Crystal & Space group & System & Theory & Remark & Result \\
\hline
clean (110)-oriented InP surface & - & surface P atom (bonded to 3 In, and to Si of the adsorbate; 0.3 Å below the adsorbate-free surface's top heavy atom) beside the adsorbed product of the step Si2Cl6 → SiCl3* + SiCl3* (SiCl3 = trichlorosilyl), surface coverage 0.68 nm⁻² & r²SCAN on r²SCAN+rVV10 geometries & the product may have lower forms & ground-state Bader charge of P -1.17 e; Bader charge on P in the core-hole state, including the charge of the hole -1.12 e \\
rutile titanium dioxide & P4_2/mnm & Re(Ti), overall spin moment 2 μB when the defect charge is +1, 3 μB when it is 0, metastable arrangement when it is +1 & HSE06 & the carrier changes its orbital on the way; depends on the cell's size; the host also self-traps holes; such barriers missed their lab check, and real ones can be far lower & Eb (Marcus), hole capture, q = 0 0.68 eV \\
*Ru(CH2CHCH2)2 → *Ru(CH2CHCH2)(CH2CCH2) + *H over Ru(0001) & - & - & harmonic transition-state theory on RPBE//rev-vdW-DF2 & - & log10 of the forward rate coefficient in s⁻¹ at 200 °C 10.4; log10 of the forward rate coefficient in s⁻¹ at 300 °C 10.9; log10 of the forward rate coefficient in s⁻¹ at 400 °C 11.3; base-10 logarithm of the per-site reverse rate constant in s⁻¹ at 300 °C and unit coverages 7.2 \\
clean (0001) surface of cobalt & - & surface Co atom (bonded to 9 Co, and to Cl of the adsorbate; level with the adsorbate-free surface's top heavy atom; one of 11 alike) beside reacted SnCl4 (split into Sn (on Co) and 4 × Cl (on Co)), surface coverage 1.19 nm⁻² & PBEsol ΔSCF on r²SCAN+rVV10 geometries & its lab check passed, but had no case like this; its calibration, in a metal, may not carry over; other products may be lower; about the mean of a spin-split line & Co 2p3/2 BE (vs. EF, one-point calibration to experiment) 778.13 eV \\
low-cristobalite SiO2(101) with 4.9 single silanol groups per square nanometre & - & reaction O-TaCl4* + AlEt3 → O-TaEtCl3* + AlEt2Cl (ligand swap with a co-reactant; following O-H* + TaCl5 → O-TaCl4* + HCl; the grafted Ta is bonded to one O and one OH of the surface), A = 1.63 nm² per surface cell & RPBE//r²SCAN+rVV10 & not checked against measurements & energy of adsorption before reaction, with negative values for bound states 0.12 eV; net reaction energy including product desorption, from separated reactants to separated products -0.62 eV; energy change from the separated reactants to the separated products, at the energetically preferred site found -0.44 eV; E_rxn with the gaseous product still adsorbed, relative to the separated reactants -0.46 eV; E_des (product) -0.15 eV \\
amorphous InZnO_x (In/Zn = 1/2) & - & O atom (bonded to 4 Zn at 1.92 to 2.04 Å), defect-free quenched configuration #6 & r2SCAN & such values missed their lab check; a learned potential made the glass & NQCC C_Q for ¹⁷O 4.68 MHz; asymmetry parameter of the nuclear quadrupole interaction 0.44 \\
HfSiO4 in non-crystalline form & - & reaction Si-O + NH3 → Si-NH2 + H-O of one molecule with one Si-O bond, for one 1.59 Å bond taken as typical, with O (linking 1 Si and 1 Hf at 157°) displaced from the attacked Si (4-fold coordinated by O) & r²SCAN+rVV10 & a learned potential made the glass; other bonds change too; the attacked bond doesn't fully break & ΔZPE of reaction (vs. free molecule + bare glass) 0.08 eV \\
the gas-phase protolysis Pt(MeCp)(CH3)(OH)2 + H2O → Pt(MeCp)(OH)3 + CH4 & - & - & transition-state theory with Eckart tunneling on PW6B95-D3(BJ)//ωB97X-D3(BJ) & the same calculation in ωB97M-V missed its lab check on rates & log₁₀ of the second-order rate constant (cm³ molecule⁻¹ s⁻¹) in the infinite-pressure limit at 100 °C -42.0; log₁₀ of the second-order rate constant (cm³ molecule⁻¹ s⁻¹) in the infinite-pressure limit at 200 °C -36.2; log₁₀ of the second-order rate constant (cm³ molecule⁻¹ s⁻¹) in the infinite-pressure limit at 300 °C -32.3; log₁₀ of the second-order rate constant (cm³ molecule⁻¹ s⁻¹) in the infinite-pressure limit at 400 °C -29.5 \\
Si(100)-(2×1) slab fully F-capped at the dimers, one F per dimer atom & - & etch step F(g) → F (on its neighbour Si), with the surface's Si-Si parted (the first reaction of F• near the C-Si back bond of (*Si)CF3; once the site has reacted with 2 F2; C in place of the reacting Si atom), surface area of 1.18 nm² per cell & HSE06-D3(BJ)//r²SCAN+rVV10 with a ωB97M-V cluster correction & not checked against measurements & reaction energy with the separated reactants as the zero of energy -3.43 eV \\
substitutional B on the Si site with added H near the SiO2/4H-SiC{0001} interface & - & interface 1 (SiO2 on the silicon face, (0001), of 4H-SiC), 3.7 Å into the 4H-SiC & r2SCAN & one site in one model; not checked against measurements & energy change on passivation with the atomic chemical potential set by H2 molecules and the Fermi level at the center of the 4H-SiC bandgap (negative if energy is released) -0.40 eV \\
amorphous In-Ga-Zn oxide (In:Ga:Zn = 1:3:6) & - & O atom (bonded to 2 Ga and 1 Zn; 2.84 Å from the defect) at an O vacancy (charge +2; the missing O was bonded to 1 Ga and 3 Zn; nearest metals Zn at 2.2 Å, Ga at 2.3 Å, Zn at 2.5 Å, Zn at 2.6 Å and Ga at 3.1 Å) & HSE06 on r²SCAN geometries & such values missed their lab check; a learned potential made the glass; includes a lasting rearrangement of the glass & NQCC C_Q for ¹⁷O 4.38 MHz \\
SrF2 (strontium fluoride) & Fm-3m & cubic fluorite phase, [100] tensile loading, zero lateral and shear stresses & r2SCAN & - & lateral strain normal to both the tensile axis and [010] at 15% elongation -3.2 % \\
YAl3N4 & Cm & Rh(Y), ordered phase of the alloy & DD-RSH-CAM & - & closest rhodium–nitrogen distance, charge state +4 1.83 Å; distance of the Rh atom from the lattice site, charge +4 0.45 Å; closest rhodium–nitrogen distance, charge state +2 1.86 Å; distance of the Rh atom from the lattice site, charge +2 0.02 Å; closest rhodium–nitrogen distance, charge state +1 1.92 Å; distance of the Rh atom from the lattice site, charge +1 0.05 Å \\
Sc-doped wurtzite Zn0.67Mg0.33O with Sc on 4.17% of cation sites and charge-compensating vacancies on 2.08% of cation sites & - & zero stress, one Zn29Mg16Sc2O48 SQS supercell, best unconstrained minimum-energy path found for switching 48 f.u. & LDA & not checked against measurements & switching barrier Eb 25.5 meV per formula unit \\
PtAl2 (platinum dialuminide) & Fm-3m & V_Pt–I complex, I adjacent to 8 Al & r²SCAN+rVV10 on rescaled r²SCAN geometries & not checked against measurements; the lowest interstitial has a host atom off its site, which may take a high barrier to reach; in the undisturbed crystal it would dissolve less, bind to vacancies much more strongly and perhaps move faster & Eb of interstitial I to the vacancy (no ZPE, Eb > 0 for attraction) 2.68 eV; trapping energy of interstitial iodine at the vacancy (positive if trapping is favourable, including r2SCAN zero-point energy) 2.68 eV \\
NiSi & Pnma & O trapped at a vacancy of Ni, O next to 3 Si, including the vacancy's formation, O taken from O2 gas, removed Ni referred to the pure element & r²SCAN+rVV10 on rescaled r²SCAN geometries & not checked against measurements & E_sol (no ZPE) -0.15 eV; E_sol incl. r2SCAN ZPE -0.11 eV \\
nitrogen vacancy with added hydrogen near the interface of pseudomorphic Al0.25Ga0.75N on GaN(0001) & - & 1.0 Å into the Al0.25Ga0.75N from interface 1, the Ga face, (0001), of GaN against Al0.25Ga0.75N & HISS & one site in one model; the passivant doesn't stay bonded at the defect; its depth differs with its charge; the same calculation in HSE06 missed its lab check & Et − Ev (+4/+2), GaN 0.16 eV \\
gaseous Mg(OEt)2 & - & name: diethoxomagnesium & CCSD(T)//ωB97X-D3(BJ) & not checked against measurements & vertical ionisation energy (VIE) 9.62 eV; adiabatic ionisation energy 9.18 eV; adiabatic electron affinity Eea 0.38 eV; VDE of the anion 1.25 eV \\
sphalerite-structure AlN:(Ga,La) with 4.17 at.% Ga and 4.17 at.% La relative to all cations & - & fully relaxed, single Al44Ga2La2N48 SQS & LDA & not checked against measurements & a-axis lattice constant 4.394 Å \\
diamond (carbon) & - & Be(C)-Sn(C), charge -1, spin 1/2, about C3v symmetry, nucleus: C with 4 C at 1.54 to 1.57 Å, 2.4 Å from the atom with the most spin, mean of 3 alike & PBEsol on HSE06 geometries & - & isotropic ¹³C hyperfine coupling constant 19.7 MHz; dipolar ¹³C hyperfine coupling constant T (A∥ = a_iso + 2T) 0.72 MHz; net spin within the atom's Voronoi cell 0.010 electrons \\
the aqueous cleavage of the Si-C bond of SiF3-CH3 (a cluster model of a low-k organosilicate) by water & - & 6 further explicit waters, in pure water, associative path & LC-ωPBE-D3(BJ)/SMD//B3LYP-D4 & this method missed its lab check & Gibbs free energy of activation ΔG‡ at 25 °C for the greatest climb from the reactants or any previously reached minimum 140.8 kJ mol⁻¹; lg(k/s⁻¹) per bond from Eyring theory in pure H2O at 25 °C -11.9 \\
transition state of the gas-phase ligand exchange Ir(hfac)(CO)2 + SiH2Cl2 → IrCl(CO)2 + SiH2ClOC(CF3)(CHC(CF3)(O)) & - & singlet path; hfac: hexafluoroacetylacetonate & ωB97X-D3(BJ) & - & length of the developing silicon–oxygen bond 1.84 Å; Mayer bond order of the developing silicon–oxygen bond 0.71 \\
TaSi2 (tantalum disilicide) & P6_222 & vanadium substitutional on Ta & RPBE on r²SCAN geometries & not checked against measurements & V impurity formation energy, referenced to bulk V and bulk Ta 0.17 eV \\
InAs:Mn (F-43m, N_Mn = 5.6×10²⁰ cm⁻³, 3.12% of In sites) & - & without spin-orbit coupling, r2SCAN+rVV10 cell size and shape kept as before doping, periodically spaced neutral dopants & TASK on r²SCAN geometries & not checked against measurements & mean energy of the minority-spin Mn d level in the conduction band relative to the VBM 2.68 eV; lower band edge of the minority-spin Mn d states inside the conduction band, above EV 2.44 eV; E_top(Mn d, minority spin, in CB) − E_VBM 2.99 eV; occupancy f of the Mn-d level in the CB (minority spin) 0.0 %; Mn weight of the minority-spin Mn d level in the CB 41 % \\
TSA adsorbed on bare AlN(10-10) & - & 1.08 intact molecules per nm² & rev-vdW-DF2//r²SCAN+rVV10 & not checked against measurements; at best metastable, as a reacted form is lower in r2SCAN+rVV10 & adsorption energy (negative if bound) -1.14 eV \\
zinc-blende gallium arsenide & - & Rh(Ga), N↑ − N↓ equivalent to 1 μB at q = +1 and 2 μB at q = 0 & HSE06 & the spin is unsure; such barriers missed their lab check, and real ones can be far lower & non-radiative electron-capture barrier by Marcus theory, starting from charge state +1 1.23 eV; Eb (Marcus), hole capture, q = 0 0.10 eV \\
In-O bond cleavage of the In(OH)2(H2O)-OGa(OH)2(H2O) cluster for an oxide of In, Ga, Zn or Sn such as IGZO or ITO, by H3PO4 in aqueous solution & - & 3 additional explicit waters, etchant concentration 1 mol/L, via initial coordination of the entering group to the metal & r²SCAN-D4/SMD//B3LYP-D4 & this method missed its lab check; the metal has fewer neighbors than in many solids, so may react far more easily than its film; the metal may hold too few waters; ωB97M-V's barriers on metals are below measured ones; forms with a further bridge, which can be much lower, were left out & Gibbs free energy of activation ΔG‡ at 25 °C for the greatest climb from the reactants or any previously reached minimum 38.4 kJ mol⁻¹; log10(k_Eyring/s⁻¹) per bond at 25 °C with 1 mol/L etchant 6.1 \\
CH3O adsorbed on Rh(111) precovered with 1.9 (MeCp) per nm² & - & 1.57 nm² cell & r²SCAN+rVV10//rev-vdW-DF2 & the same calculation in rev-vdW-DF2 missed its lab check on clean surfaces; the slab's lower magnetic state isn't used & E_f [CH4(g)/H2O(g)/H2(g) reference] 0.98 eV \\
reaction of TaF5 with CH3CH2OH to form Ta(CH3CH2O)F4 and HF in the gas phase & - & - & transition-state theory with Eckart tunneling on PBE0-D3(BJ)//ωB97X-D3(BJ) & the same calculation in ωB97M-V missed its lab check on rates; overstated, as the saddle lies below the reactants & log₁₀ of the second-order rate constant (cm³ molecule⁻¹ s⁻¹) in the infinite-pressure limit at 100 °C -13.2; log₁₀ of the second-order rate constant (cm³ molecule⁻¹ s⁻¹) in the infinite-pressure limit at 200 °C -13.5; log₁₀ of the second-order rate constant (cm³ molecule⁻¹ s⁻¹) in the infinite-pressure limit at 300 °C -13.7; log₁₀ of the second-order rate constant (cm³ molecule⁻¹ s⁻¹) in the infinite-pressure limit at 400 °C -13.8 \\
bare wurtzite ZnO(10-10) & - & surface O atom (bonded to 3 Zn, and to Zr of the adsorbate; 0.3 Å above the adsorbate-free surface's top heavy atom) beside the adsorbed product of the step Zr(NMe2)4 → Zr(NMe2)3* + NMe2*, coverage 0.75 per nm² & r²SCAN on r²SCAN+rVV10 geometries & the product may have lower forms & ground-state Bader charge of O -1.29 e; Bader charge on O in the core-hole state, including the charge of the hole -0.82 e \\
AlAs (F-43m) with Ge on 1.56% of the Al sites (3.4×10²⁰ cm⁻³) & - & periodic array of neutral dopants, at the undoped r2SCAN lattice, no spin-orbit coupling & r2SCAN & not checked against measurements & theoretical mean energy of the majority-spin Ge s level in the gap relative to the VBM 1.67 eV; theoretical E − EV at the bottom of the majority-spin Ge s gap level 1.39 eV; theoretical majority-spin Ge s gap-level top, E − E_VBM 1.75 eV; filling of the majority-spin Ge s level in the gap 79 %; share on Ge of the majority-spin Ge s level in the gap 30 % \\
SiO2 on a Si(110) substrate & - & Si dangling bond (backed by three Si, a centre of the Pb family) near the interface, 0.9 Å into the Si from interface 1, total charge 0, reaction: Si• + NH3 → Si-NH2 + H & HISS & one path at one site in one model; the bonds that change differ from those named; the released atom ends up bonded, not free; not checked against measurements & TS energy referenced to the separated reactants, neutral dangling bond and gas-phase NH3 1.07 eV \\